Simulation summary

cubic Li₃Mg (space group Pm-3m), substitutional lead impurity at the lithium site (PbLi), 1 in 24 by SOGGA (remark: doubtful) → energy of substitution -1.06 eV
monoclinic CuNaKAs (space group P2₁/m), substitutional cadmium impurity at the copper site (CdCu), 1 in 8 by r²SCAN → energy of substitution 0.75 eV